Simulation summary

- Sc4AgCu2Zn intermetallic [R-3m], Pt_Cu defect, 1 out of 8: DFT-PBEsol ΔE_sub -2.15 eV
- CaSb2F12 [C2]: rVV10 electron band mass 0.85 m0
- MgCN2 (magnesium cyanamide) [R-3m], Sb_C defect, 1 out of 8: HSEsol theoretical maximum gap around the Fermi energy 1.280 eV, theoretical E_LUMO − E_HOMO 1.280 eV, total spin moment per cell 1 μ_B, maximum local spin moment 0.230 μ_B
- Mg2Ga2Al3 intermetallic [C2/m]: vdW-DF-cx D(E) averaged from about 0.2 eV below to about 0.2 eV above EF 0.288 states/eV per atom
- AgAlTe2 (silver aluminum telluride) [Pmn21]: DFT-PBEsol (remark: without LO-TO splitting) top zone-centre optical mode 349 cm-1
- Y3NiGa3Sn2 [P-62m], (10-10) surface, 6.2 Å film: DFT-PBEsol γ_surf 0.97 J/m2
- BaMg2Si2 [I4/mmm], (100) surface, 11.5 Å film: DFT-HSE06 WF 3.18 eV
- LaPd4Sn2 intermetallic [P42/mnm], (001) surface, thickness t = 10.6 Å: DFT-PBEsol γ_surf 1.42 J/m2
- CoNiSi (cobalt nickel silicide) [Pnma]: DFT-r2SCAN cell volume per atom 10.5 Å³ per atom
- Ti3ZnN2 (titanium zinc nitride) [P63/mmc], neutral V_N defect, 48-atom simulation cell, with respect to the elemental phases: DFT-HSE06 (remark: doubtful: it includes the strain energy of another functional's geometry) E_f 4.00 eV
- Nb3B2 (niobium boride) [P4/mbm], In_Nb defect (6-fold site), 1 out of 18: DFT-r2SCAN lattice parameter a 6.221 Å, lattice constant c 3.317 Å, ⟨d⟩ from the doped site to its 6 NNs 2.581 Å, volumetric strain based on volume per atom 1.171 %
- VCo4Ga3 intermetallic [I4/mmm], (100) surface, thickness t = 10.0 Å: DFT-r2SCAN (remark: doubtful: the cell isn't fully relaxed) D(E) averaged from about 0.2 eV below to about 0.2 eV above EF 0.500 states/eV per atom, spin polarization around the Fermi energy 0.30 %, maximum local spin moment 1.241 μ_B
- SrCaSiO4 (calcium strontium orthosilicate) [P21/m], Al_Si defect, 1 out of 4: DFT-PBEsol total spin moment per cell 1 μ_B, maximum local spin moment 0.435 μ_B
- CaLaCo4Ge4 (calcium lanthanum cobalt germanide) [P4/mmm]: DFT-PBEsol (remark: without LO-TO splitting) top zone-centre optical mode 299 cm-1
- Zr2Cu3Ga intermetallic [Fmmm]: DFT-r2SCAN (remark: doubtful) D(E) averaged from about 0.4 eV below to about 0.4 eV above EF 0.665 states/eV per atom
- CsIBr2 (cesium dibromoiodide) [R-3m], (10-10) surface, thickness t = 11.1 Å: r²SCAN+D4+SOC (remark: doubtful: it includes the strain energy of another functional's geometry) γ_surf 0.15 J/m2
- GaAl2P2Sb [Cm]: r²SCAN-L (remark: doubtful) mh* (harmonic average over directions) 0.423 m0
- ordered Pt3Ge1.5Si0.5 [Amm2], (010) surface, thickness t = 7.0 Å: DFT-r2SCAN D(E) averaged from about 0.2 eV below to about 0.2 eV above EF 0.466 states/eV per atom
- Fe3SnGe [R-3m]: DFT-r2SCAN total magnetic moment per atom 1.43 μB per atom
- TiTaNi2Si4 (titanium tantalum nickel silicide) [Pmm2]: DFT (LDA) ΔHf -0.48 eV/atom
- B2 PdCu [Pm-3m], Mo_Cu defect, 1 out of 16: HISS (remark: doubtful: a missing or small moment may come from starting with too little spin, or none) D(E) averaged from about 0.4 eV below to about 0.4 eV above EF 0.248 states/eV per atom
- YCo2Ni2Sn6 [Fmm2]: DFT-r2SCAN average distance from Ni to its 8 nearest neighbors 2.638 Å
- WRh5 [P-62m], (10-10) surface, 8.1 Å film: DFT-PBEsol WF 4.66 eV
- ordered Zr0.8Ti0.2N [I4/m], (110) surface, thickness t = 5.0 Å: DFT-r2SCAN WF 2.58 eV